Formula & Symmetry & Theory & Remark & Result \\
\hline
CsLiS & P6$_{3}$/mmc, no. 194 & GGA-PBEsol & doubtful & reciprocal of the direction-averaged inverse hole effective mass 0.896 m_0 \\
Mn$_{6}$AuZnN$_{2}$ & P4/mmm, no. 123 & GGA-PBE & - & net spin moment 1.01 Bohr magnetons per atom \\